{"compound": "loss of the acac ligand from Al(acac)Cl₂* yielding AlCl₂* + acac* on the Al/Sc termination of Al₃Sc(111)", "system": "acac: acetylacetonate", "method": "optB88-vdW//rev-vdW-DF2", "remark": "this method puts whole depositions too far uphill", "reaction energy (each species adsorbed separately) [eV]": 0.48}
{"compound": "H_i in a-In-Ga-O (In:Ga = 3:1)", "system": "sample #5, 180 atoms", "method": "HSE06 (relaxed in HSE06) + transition-state theory with r2SCAN prefactors", "remark": "a learned potential made the glass; the activation energy is too high, to judge by measurements; the highest saddle's energy is only estimated", "activation energy of the defect's diffusivity (charge +1, 100 to 400 °C) [eV]": 1.56, "log10 of the diffusivity's Arrhenius prefactor in cm²/s (charge +1, 100 to 400 °C)": -1.2}
{"compound": "Ag", "space_group": "Fm3̄m", "system": "pair of substitutional Ga and In atoms on the Ag sublattice, supercell size: 108 sites", "method": "DFT (r2SCAN)", "Ga-In distance (in the most stable configuration found) [Å]": 5.04}
{"compound": "solid Y(C8H17N2)3 (C8H17N2 has SMILES CC[N-]C(C)=NC(C)(C)C)", "system": "molecular crystal, space group P21/c, 4 formula units per primitive cell, hypothetical packing copied from the Gd analogue", "method": "PBE0-D4//rev-vdW-DF2", "remark": "the same calculation in rev-vdW-DF2 missed its lab check on differences between like compounds", "static sublimation energy (no vibrations) [kJ/mol]": 123.3, "sublimation enthalpy at 298 K (estimated as the static energy minus 2RT) [kJ/mol]": 118.4, "D4 dispersion part of the static sublimation energy [kJ/mol]": 151.0}
{"compound": "CoH(PF3) adsorbed on Si-terminated CoSi2(111)", "method": "rev-vdW-DF2", "shortest bond from adsorbate Co to surface Si [Å]": 2.32, "shortest bond from adsorbate Co to surface Co [Å]": 2.52, "shortest bond from adsorbate H to surface Co [Å]": 1.70, "Co-P bond length within the adsorbate [Å]": 2.06, "F-P bond length within the adsorbate [Å]": 1.58, "Co-H bond length within the adsorbate [Å]": 1.62}
{"compound": "amorphous Al₂O₃ film surface with an areal OH density of 7.2/nm²", "system": "reaction O-H* + Hf(NMe2)4 → O-Hf(NMe2)3* + HNMe2 (Hf(NMe2)4 = tetrakis(dimethylamido)hafnium) at a full inhibitor layer of acetic acid (bound by AcOH + OH* → C2H3O2* + H2O; 5.4 per nm²), slab cell with a surface area of 1.11 nm²", "method": "r2SCAN+rVV10", "remark": "one patch of a glass that a learned potential made; the reference layer relaxed to a lower form; the slab has a lower form", "reacting H-N distance at the transition state [Å]": 1.26, "reacting Hf-O distance at the transition state [Å]": 3.62, "reacting O-H distance at the transition state [Å]": 1.29, "reacting Hf-N distance at the transition state [Å]": 2.25}
{"compound": "SF₆ on α-cristobalite SiO₂(101) with 4.9 single silanols per nm²", "system": "intact molecule, surface coverage 0.61 nm^-2", "method": "r2SCAN+rVV10", "remark": "this method missed its lab check", "adsorption energy (negative if bound) [eV]": -0.30}
{"compound": "SiCl₂CH₃* → CH₃* + SiCl₂* on the Si-terminated ZrSi₂(021) surface (c < a < b)", "method": "RPBE//rev-vdW-DF2", "activation barrier from the adsorbed reactant [eV]": 1.82}